Compound, System, Method, Remark, Result
an O vacancy with added H near the interface of amorphous Al2O3 on amorphous InGaZnO4, 5.1 Å into the amorphous Al2O3 from interface 1, r2SCAN, one site in one model; the passivant doesn't stay bonded at the defect; this method missed its lab check, "length of the O-H bond, charge +3 0.971 Å; harmonic O–H stretching wavenumber in charge state +3 3686 1/cm; anharmonic ν̃(O–H) stretch, charge state +3 3511 1/cm; harmonic vibrational frequency of the O-D stretch, charge +3 2683 1/cm; anharmonic ν(O-D), q = +3 2590 1/cm"
O vacancy plus added NH near the interface between amorphous HfO₂ and the amorphous In₂O₃ beneath it, "within non-crystalline HfO₂, 2.0 Å from interface no. 1", r2SCAN, one site in one model; the passivant doesn't stay bonded at the defect; this method missed its lab check, "length of the O-H bond, charge +4 0.970 Å; harmonic O–H stretching wavenumber in charge state +4 3665 1/cm; anharmonic ν̃(O–H) stretch, charge state +4 3474 1/cm; harmonic vibrational frequency of the O-D stretch, charge +4 2668 1/cm; anharmonic ν(O-D), q = +4 2566 1/cm"
"tungsten on gallium's site with extra hydrogen near the interface of amorphous SiO₂ on amorphous InGaZnO₄, model 2", "within non-crystalline InGaZnO₄, 4.0 Å from interface no. 1", r2SCAN, one site in one model; this method missed its lab check, "length of the O-H bond, charge +4 0.975 Å; harmonic O–H stretching wavenumber in charge state +4 3542 1/cm; anharmonic ν̃(O–H) stretch, charge state +4 3312 1/cm; harmonic vibrational frequency of the O-D stretch, charge +4 2578 1/cm; anharmonic ν(O-D), q = +4 2457 1/cm"
an O vacancy with added 2 H near the interface of amorphous Al2O3 on amorphous In3GaZn2O8, 5.2 Å into the amorphous Al2O3 from interface 1, r2SCAN, one site in one model; the passivant doesn't stay bonded at the defect; this method missed its lab check, "length of the O-H bond, charge +4 0.974 Å; harmonic O–H stretching wavenumber in charge state +4 3596 1/cm; anharmonic ν̃(O–H) stretch, charge state +4 3401 1/cm; harmonic vibrational frequency of the O-D stretch, charge +4 2618 1/cm; anharmonic ν(O-D), q = +4 2514 1/cm"